compound & symmetry & case & method & remark & result & measured \\
\hline
an adatom of F on free-standing monolayer SnO & - & - & rev-vdW-DF2 & such values missed their lab check & (-/2-) thermodynamic transition level above the valence band edge 3.90 eV; (-/2-) thermodynamic transition level below the conduction band edge -0.85 eV; vacuum-aligned ε(-1/-2) -1.68 eV; (+/-) thermodynamic transition level above the valence band edge 0.94 eV; (+/-) thermodynamic transition level below the conduction band edge 2.10 eV; vacuum-aligned ε(+1/-1) -4.64 eV & - \\
3C-SiC & - & carbon-site nitrogen (N$_{\mathrm{C}}$) & r²SCAN with HSE06 band edges + a hydrogenic model with r²SCAN's band mass & this method missed its lab check & (+/0) thermodynamic transition level above the valence band edge 2.19 eV; (+/0) thermodynamic transition level below the conduction band edge 0.04 eV & SiC (3C, F-43m): defect level below the conduction band 0.053 eV (for N, donor, optical ionisation energy), defect level below the conduction band 53.6 meV (for N, donor, photoluminescence) \\
a vacancy of Mo beside a vacancy of Se in free-standing monolayer 2H-MoSe2 & - & - & HSE06 & such values missed their lab check & (+/0) thermodynamic transition level above the valence band edge 0.19 eV; (+/0) thermodynamic transition level below the conduction band edge 1.79 eV; vacuum-aligned ε(+1/0) -5.54 eV; (0/-) thermodynamic transition level above the valence band edge 1.00 eV; (0/-) thermodynamic transition level below the conduction band edge 0.97 eV; vacuum-aligned ε(0/-1) -4.72 eV & - \\
N on O's site in amorphous In-Ga-Zn oxide (In:Ga:Zn = 1:1:2) & - & at an O site originally bonded to Ga at 1.90 Å, Zn at 2.08 Å, In at 2.09 Å, Zn at 2.25 Å & r2SCAN & a learned potential made the glass; not checked against measurements, and a related check on crystals missed; one site in one model & (+/-) thermodynamic transition level above the valence band edge 0.04 eV & - \\
Ge & - & cobalt on a lattice site (Co$_{\mathrm{Ge}}$), M$_{tot}$ = 1 μ_B at q = 0, M$_{tot}$ = 2 μ_B at q = -1 & r2SCAN & may be a broken-symmetry spin state; depends on the cell's size; this method missed its lab check & (0/-) thermodynamic transition level above the valence band edge 0.16 eV; (0/-) thermodynamic transition level below the conduction band edge 0.29 eV & Ge (Fd-3m): defect level above the valence band 0.25 eV (for Co, acceptor, first level), defect level below the conduction band 0.3 eV (for Co, upper acceptor level, rounded value) \\
single Ca impurity atom in glassy SiOₓ with x = 1.5 & - & averaged over the lowest-energy site in each cell & r2SCAN & not checked against measurements; the glass is a bond-switching model; charge or spin leaves the guest in some cells & (+/0) thermodynamic transition level above the valence band edge 1.82 eV & - \\
monoclinic ZrO$_2$ & - & zirconium-site rhenium (Re$_{\mathrm{Zr}}$), M$_{tot}$ = 0 μ_B at q = +3, M$_{tot}$ = 1 μ_B at q = +2 & HSE06 & - & (3+/2+) thermodynamic transition level above the valence band edge 1.45 eV; (3+/2+) thermodynamic transition level below the conduction band edge 3.84 eV & - \\
2H-MoS$_2$ & - & sulfur-site chlorine (Cl$_{\mathrm{S}}$) & r²SCAN+rVV10 with HSE06 band edges & this method missed its lab check & (+/0) thermodynamic transition level above the valence band edge 0.99 eV; (+/0) thermodynamic transition level below the conduction band edge 0.49 eV & - \\
an adatom of Cl on free-standing monolayer h-BN & - & - & r²SCAN+rVV10 & the carrier is lower when delocalised; such values missed their lab check & (+/0) thermodynamic transition level above the valence band edge -0.89 eV; vacuum-aligned ε(+1/0) -6.93 eV & - \\
N on O's site in amorphous In-Ga oxide (In:Ga = 1:5) & - & at an O site originally bonded to Ga at 1.87 Å, Ga at 1.89 Å, In at 2.13 Å & r2SCAN & a learned potential made the glass; not checked against measurements, and a related check on crystals missed; one site in one model & (+/-) thermodynamic transition level above the valence band edge 0.95 eV & - \\
In3AlAs4 & P-43m & P on Al's site, an ordered alloy & G₀W₀@r²SCAN + r²SCAN+rVV10 relaxation energies & spin-orbit coupling matters here, and is left out; not converged with the cell's size; not checked against measurements & (2+/+) thermodynamic transition level above the valence band edge 0.72 eV & - \\
wurtzite GaN & P63mc & O on N's site next to interstitial H, in its lowest form at each charge & DD-r²SCAN & the pair may not be bound; not checked against measurements & (2+/0) thermodynamic transition level above the valence band edge 2.29 eV; linear pressure coefficient of ε(+2/0) − E$_{VBM}$ -5 meV/GPa; d[E$_C$ − ε(+2/0)]/dP 42 meV/GPa & - \\
bromellite (BeO) & - & beryllium-site titanium (Ti$_{\mathrm{Be}}$) & DD-RSH-CAM & less sure for a partly filled d or f shell; the host's gap may be too wide; this method missed its lab check & (-/4-) thermodynamic transition level above the valence band edge 10.60 eV; (-/4-) thermodynamic transition level below the conduction band edge 1.07 eV & - \\
cassiterite (SnO$_2$) & - & oxygen-site fluorine neighboring oxygen-site nitrogen (F$_{\mathrm{O}}$–N$_{\mathrm{O}}$), energetically preferred configuration in each charge state & DD-r²SCAN & not checked against measurements & (+/0) thermodynamic transition level above the valence band edge 2.62 eV; linear pressure coefficient of ε(+1/0) − E$_{VBM}$ -1 meV/GPa; d[E$_C$ − ε(+1/0)]/dP 54 meV/GPa & - \\
InGaZnO4 & P2/m & Mg on Zn's site next to a vacancy of O, with its cations ordered, on the O site with 3 In + 1 Zn neighbours at a mean 2.12 Å, net spin 1 μB at charge +1 and 0 μB at charge 0, in a metastable form at charge 0 & r2SCAN & one charge is never the lowest (negative U); the pair isn't bound at some charges; this method missed its lab check & (+/0) thermodynamic transition level above the valence band edge 1.59 eV; (+/0) thermodynamic transition level below the conduction band edge 0.20 eV & - \\
monoclinic Ga$_2$O$_3$ & - & interstitial chromium (Cr$_{\mathrm{i}}$) & DD-RSH-CAM & a lower state may be missing; less sure for a partly filled d or f shell; an unsure finite-size correction; the carriers may be the host's own; a charge may not be stable; the host's gap may be too wide; this method missed its lab check & (5+/4+) thermodynamic transition level above the valence band edge 0.33 eV; (5+/4+) thermodynamic transition level below the conduction band edge 5.41 eV & - \\
InSb & - & antimony-site germanium (Ge$_{\mathrm{Sb}}$) & r²SCAN+rVV10 with HSE06 band edges + a hydrogenic model with r²SCAN's band mass & an unsure finite-size correction; spin-orbit coupling matters here, and is left out; this method missed its lab check & (0/-) thermodynamic transition level above the valence band edge 0.02 eV; (0/-) thermodynamic transition level below the conduction band edge 0.34 eV & InSb (F-43m): defect level above the valence band 9.25 meV (for Ge, acceptor, Sb site, far-infrared absorption), defect level above the valence band 0.00925 eV (for Ge, acceptor, activation energy) \\
ordered Hf$_{0.5}$Zr$_{0.5}$O$_2$ & Cmmm & zirconium-site phosphorus (P$_{\mathrm{Zr}}$) & HSE06 & the host's gap may be too narrow; this method missed its lab check & (+/-) thermodynamic transition level above the valence band edge 3.59 eV; (+/-) thermodynamic transition level below the conduction band edge 1.72 eV & - \\
rutile TiO$_2$ & - & titanium-site lanthanum (La$_{\mathrm{Ti}}$) & DD-RSH-CAM & less sure for a partly filled d or f shell; this method missed its lab check & (+/-) thermodynamic transition level above the valence band edge 1.30 eV; (+/-) thermodynamic transition level below the conduction band edge 2.78 eV & - \\
ordered Ga$_{0.125}$Al$_{0.875}$N & Cm & aluminum-site tungsten (W$_{\mathrm{Al}}$), ordered-alloy cell, site 4b, N coordination number 4, mean interatomic distance to these N atoms 1.89 Å & HSE06 & spin-orbit coupling matters here, and is left out; less sure for a partly filled d or f shell; the host's gap may be too narrow & (3+/2+) thermodynamic transition level above the valence band edge 1.56 eV; (3+/2+) thermodynamic transition level below the conduction band edge 3.67 eV; (2+/+) thermodynamic transition level above the valence band edge 2.23 eV; (2+/+) thermodynamic transition level below the conduction band edge 3.00 eV; (+/0) thermodynamic transition level above the valence band edge 3.93 eV; (+/0) thermodynamic transition level below the conduction band edge 1.30 eV & - \\
AlAs & - & aluminum-site barium (Ba$_{\mathrm{Al}}$) & DD-RSH-CAM & not converged with the cell's size; this method missed its lab check & (+/0) thermodynamic transition level above the valence band edge 0.81 eV; (+/0) thermodynamic transition level below the conduction band edge 1.42 eV & - \\
alpha-Si$_3$N$_4$ & - & silicon-site scandium (Sc$_{\mathrm{Si}}$), Wyckoff 6c, CN = 4 (N), d$_{avg}$ = 1.74 Å & r²SCAN with HSE06 band edges & less sure for a partly filled d or f shell; the host's gap may be too narrow; this method missed its lab check & (+/-) thermodynamic transition level above the valence band edge 0.91 eV; (+/-) thermodynamic transition level below the conduction band edge 5.23 eV & - \\
N on S's site in free-standing monolayer 2H-WS2 & - & - & rev-vdW-DF2 & such values missed their lab check & (+/0) thermodynamic transition level above the valence band edge -0.19 eV; (+/0) thermodynamic transition level below the conduction band edge 2.06 eV; vacuum-aligned ε(+1/0) -6.12 eV; (0/-) thermodynamic transition level above the valence band edge 0.81 eV; (0/-) thermodynamic transition level below the conduction band edge 1.05 eV; vacuum-aligned ε(0/-1) -5.12 eV & - \\
additional ruthenium atom in the amorphous In$_2$O$_3$ matrix & - & averaged over the lowest-energy site in each cell & HSE06 on r²SCAN geometries & not checked against measurements; a learned potential made the glass; charge or spin leaves the guest in some cells; an electronic state is unsure; inside a band & (0/-) thermodynamic transition level above the valence band edge 3.52 eV & - \\